crystal  space group  case  functional  remark  IP [eV]
Si2GeSn  R3m  (11-20) surface, 8.1 Å film, hydrogen-capped  DFT (LDA)  -  4.6
PbZnS₂(010) surface  Cm, monoclinic  7.6 Å film  PBE0@PBE  doubtful: the cells may differ in a second way, such as a distortion that only some of them made, so their differences needn't come from the stated change  6.2